Calculated properties

Within DFT (r2SCAN), an O atom (bonded to 1 In and 2 Ga; to 1 In, 2 Ga and 1 Zn without the defect; 3.29 Å from the defect) at an O vacancy holding one H (charge +1; as H on metal; the missing O was bonded to 1 In, 1 Ga and 1 Zn; nearest metals In at 2.1 Å, Zn at 2.4 Å, Ga at 3.3 Å, In at 3.5 Å and Zn at 3.7 Å) in amorphous InGaZnO4 of low density (5.24 g/cm³) (remark: such values missed their lab check; a learned potential made the glass; includes a lasting rearrangement of the glass) is found to have a nuclear quadrupole coupling constant C_Q of ¹⁷O of 4.08 MHz and an EFG asymmetry parameter η of 0.50.